Simulation summary

Within HSE06 ΔSCF on r2SCAN geometries, Cd on In's site next to Se on P's site in zinc-blende InP (F-43m) (charge 0, atom: Cd with 3 P at 2.52 Å and 1 Se at 2.77 Å, part of the defect) (remark: such values missed their lab check, which had only other elements; one k-point can split like atoms by about 0.3 eV) is found to have a ΔE_B(Cd 3d) relative to Cd_In (q = -1) of 0.52 eV.